Computed values

CaSrNI [R3m] was studied in r2SCAN with spin–orbit coupling, where its valence-band spin-splitting energy equals 23 meV and its energy separation of the spin-split conduction bands equals 0.00 meV.
Na5Mg2Tl4 [P2/m] was studied in r²SCAN, where its plasma frequency equals 4.54 eV, its Fermi-surface rms average of vF equals 7.54 ×10⁵ m/s, its ρλ equals 19.4 ×10⁻¹⁶ Ω m², its lowest Drude plasma frequency equals 2.97 eV, its ħω_p (max) equals 6.30 eV and its best-axis ρλ equals 10.9 ×10⁻¹⁶ Ω m².
Within r²SCAN, Ni₁₉Lu₅B₆ [P6/mmm] is found to have a plasma frequency of 3.13 eV, a Fermi-surface rms average of vF of 3.00 ×10⁵ m/s, a ρλ of 16.4 ×10⁻¹⁶ Ω m², a lowest Drude plasma frequency of 2.66 eV, a ħω_p (max) of 3.91 eV and a best-axis ρλ of 12.0 ×10⁻¹⁶ Ω m².
Within r²SCAN, AgCuLa₆ [I4/mmm] is found to have a ηQ(Cu) of 0.00 and a ηQ(Ag) of 0.00.
SrCdGe [Pnma] was studied in r²SCAN, where its EFG tensor eigenvalue Vzz for Ge equals 7.07 ×10²¹ V/m², its ηQ(Ge) equals 0.91, its magnitude of CQ(Ge) equals 33.5 MHz and its highest-frequency Ge NQR line equals 5.19 MHz.
Al₇La₂ [P3̄m1] was studied in r²SCAN, where its EFG tensor eigenvalue Vzz for La equals 3.50 ×10²¹ V/m², its ηQ(La) equals 0.00, its magnitude of CQ(La) equals 17.4 MHz and its highest-frequency La NQR line equals 3.73 MHz.
AgZrB₂O₆ [C2/c] was studied in r2SCAN shifted to the HSE06 gap, where its refractive index at 24° from [001] at a wavelength of 589 nm equals 1.32, its refractive index n along [010] at λ = 589 nm equals 2.38 and its refractive index at 589 nm for light polarized at 43° to a equals 2.70.
Within r²SCAN, Ga₂PtBa [Cmcm] is found to have a shortest Pt–Ga bond length of 2.58 Å and a shortest Ba–Pt bond length of 3.28 Å.